First-principles data

| Compound | Symmetry | Case | Method | Remark | Effective mass of electrons [m_e] |
|---|---|---|---|---|---|
| La2CdZnSb2O2 | P-4m2, tetragonal | - | PBEsol | - | 0.19 |
| Ca4SnGeSe6 | C2/m, monoclinic | - | HSE06 | doubtful | 0.16 |
| Ba2Bi2O7 | C2/m, monoclinic | -2.4% (010) biaxial strain | r2SCAN | - | 0.62 |
| FrK2AgAu2As2 | C2/m, monoclinic | - | r2SCAN | - | 0.24 |